Simulation summary

Compound; Space group; Case; Functional; Remark; Surface formation energy [J/m^2]
rhombohedral Zr3N2; R3m; (11-20) face, film thickness 8.0 Å; PBEsol; -; 2.3
tetragonal AgCaSr; I4mm; (110) face, film thickness 10.7 Å; r2SCAN; -; 0.5
monoclinic AuScBaS3; P2_1/m; (010) face, film thickness 5.9 Å; PBEsol; -; 0.7
orthorhombic Rh5Sc6Ge; Immm; (001) face, film thickness 20.5 Å; HSE03; doubtful: it includes the strain energy of another functional's geometry; 1.6